hexagonal platinum lead silicide Pt$_{2}$PbSi$_{2}$ [P6$_{3}$/mmc] / DFT-PBEsol / average DOS within approximately ±0.2 eV of the Fermi level: 0.342 states/eV per atom
monoclinic lanthanum ruthenium lead silicide LaRuPbSi [P2$_{1}$/m], uniaxially strained by +2% along [010], zero transverse strain / mTASK / average DOS within approximately ±0.2 eV of the Fermi level: 0.328 states/eV per atom